First-principles data

Within r2SCAN with HSE06 band edges, the point defect S_O in sinoite (Si2ON2) is found to have an unpaired-spin count for q = +1 of 1, an unpaired-spin count for q = 0 of 0.00 and an unpaired-spin count for q = -2 of 0.00.
Within r2SCAN with HSE06 band edges, the point defect N_O in wolframite-type TaGaO4 (on the 4g position, fractional coordinates 0.27, 0.39, 0.42) is found to have an unpaired-spin count for q = +3 of 2, an unpaired-spin count for q = +2 of 1, an unpaired-spin count for q = +1 of 0.00, an unpaired-spin count for q = 0 of 1 and an unpaired-spin count for q = -1 of 0.00.